Simulation summary

Crystal  Symmetry  Method  Remark  Enthalpy of mixing ΔH_mix from the C2/m end members Rb2In2As2O and K2In2As2O [meV atom⁻¹]
KRbIn2As2O  Cm, No. 8  LDA  doubtful: it includes the strain energy of another functional's geometry  1.716